LAK on r2SCAN geometries gives an O atom (bonded to 2 In and 2 Zn; 4.00 Å from the defect) at an O vacancy holding one H (charge -1; as H on metal; the missing O was bonded to 2 In, 1 Ga and 1 Zn; nearest metals In at 1.9 Å, Ga at 1.9 Å, Zn at 2.0 Å, In at 2.7 Å and Ga at 3.6 Å) in amorphous InGaZnO4 quenched at 270 K/ps (remark: such values missed their lab check; a learned potential made the glass; it may ionize in a larger cell; metals trap two of the electrons, and in HSE06 such forms are almost never as stable as charge +1) a C_Q(¹⁷O) of -3.27 MHz.